First-principles data

## NaScP$_{2}$O$_{7}$ (P2$_{1}$/c)
r2SCAN meta-GGA results
remark: without LO-TO splitting
highest zone-center phonon: 1269 cm⁻¹

## RhIn$_{3}$ (P4$_{2}$/mnm)
r2SCAN+SOC results
remark: The undoped crystal's own electrons and holes change the coefficient by 10 μV/K or more up to 10²¹ per cm³ at 300 K, up to 10²¹ at 600 K and up to 10²¹ at 900 K, and the second set's often at heavier doping and lower temperature too. Those values, of which some even have their sign reversed, hang on the overlap, and on giving electrons and holes the same relaxation time. HSE06 gives these bands no gap
undoped Seebeck coefficient with scattering by density of states (300 K): -10 μV/K
undoped Seebeck coefficient with scattering by density of states (600 K): -16 μV/K
undoped Seebeck coefficient with scattering by density of states (900 K): -19 μV/K